Calculated properties

When the (110) CaLa surface (P4/nmm) (thickness t = 10.5 Å) is calculated with MACE-MPA-0 (machine-learned potential), the surface energy is 0.55 J/m2.

We ran DFT-PBEsol on the (100) Cs2ReFBr5 surface (I4mm) (thickness t = 3.7 Å) (remark: not the ground state) and found that its surface energy is 0.11 J/m2.

We ran DFT-PBEsol on the (001) NiSb2 surface (Pa-3) (thickness t = 12.4 Å) and found that its surface energy is 0.69 J/m2.

When the (110) Y3ScAg2 surface (P4/mmm) (thickness t = 10.0 Å) is calculated with DFT (LDA) (remark: doubtful: it includes the strain energy of another functional's geometry), the surface energy is 1.12 J/m2.

We ran DFT (r2SCAN) on the (110) FeRh5Ga4 surface (P4/mmm) (thickness t = 6.3 Å) and found that its surface energy is 1.59 J/m2.

When the (311) CuSn2 surface (Fm-3m) (thickness t = 9.6 Å) is calculated with DFT (LDA) (remark: doubtful: it includes the strain energy of another functional's geometry), the surface energy is 0.74 J/m2.

When the (11-20) Ag4CuIn surface (P3m1) (thickness t = 8.8 Å) is calculated with HSE12 (remark: doubtful: it includes the strain energy of another functional's geometry), the surface energy is 0.73 J/m2.

We ran r²SCAN+SOC on the (10-10) surface of Hf2VN3 (P-3m1) (10.8 Å film) (remark: doubtful: it includes the strain energy of another functional's geometry) and found that its surface energy is 2.46 J/m2.